Calculated properties

According to LAK on r2SCAN geometries, a Zn atom (bonded to 4 O; 3.41 Å from the defect) at interstitial H (charge -1; as H on metal; nearest metals Zn at 1.6 Å, Zn at 1.7 Å, In at 3.2 Å, In at 3.4 Å and Zn at 3.4 Å) in InGaZnO4 (amorphous, low density, 5.53 g/cm³) (remark: such values missed their lab check; a learned potential made the glass; usually not the lowest form at this charge) has a ⁶⁷Zn quadrupole coupling C_Q (eQV_zz/h) of -17.2 MHz.